Simulation summary

When lead on the zirconium site in t-ZrO$_{2}$ (1 out of 8) is calculated with GW (G₀W₀@r2SCAN), the calculated widest gap near the Fermi level is 4.014 eV and the calculated gap between filled and empty levels is 4.014 eV. As measured, undoped ZrO2 (tetragonal, P42/nmc) has a band gap of 5.8 eV.